First-principles data

ScPb$_{2}$NbO$_{6}$ (space group No. 123) was studied in PET-OMat-S (machine-learned potential) (remark: without LO-TO splitting), where its highest Γ-point phonon frequency equals 715 cm⁻¹.

Ti$_{3}$S (space group No. 182) was studied in SevenNet-0 (machine-learned potential) (remark: doubtful: it relaxed to a cell whose proportions differ from the given one's by over 8%; without LO-TO splitting), where its highest Γ-point phonon frequency equals 383 cm⁻¹.

Within SevenNet-l3i5+D3(BJ) (machine-learned potential), Na$_{3}$SbO$_{4}$ (space group No. 217) (remark: without LO-TO splitting) is found to have a highest Γ-point phonon frequency of 688 cm⁻¹.

Within PET-OMat-S (machine-learned potential), Hf$_{5}$Ni$_{4}$Ge (space group No. 123) (remark: without LO-TO splitting) is found to have a highest Γ-point phonon frequency of 187 cm⁻¹.

Within PBEsol, CdInAsTe (space group R3m) (remark: without LO-TO splitting) is found to have a highest Γ-point phonon frequency of 202 cm⁻¹.

CuSbN$_{2}$ (space group No. 122) was studied in vdW-DF2 (remark: without LO-TO splitting), where its highest Γ-point phonon frequency equals 512 cm⁻¹.

Within PBEsol, Ca$_{3}$Sc$_{2}$O$_{6}$ (space group No. 139) (remark: without LO-TO splitting) is found to have a highest Γ-point phonon frequency of 711 cm⁻¹.

K$_{2}$Li$_{2}$SeTe (space group No. 99) was studied in SevenNet-0 (machine-learned potential) (remark: without LO-TO splitting), where its highest Γ-point phonon frequency equals 295 cm⁻¹.